Simulation summary

Ni3WO6 in R3 | r²SCAN+U with the gap of HSE06, with independent particles | optical constant k of the film at 193 nm: 1.14 | n (film, λ = 193 nm): 2.13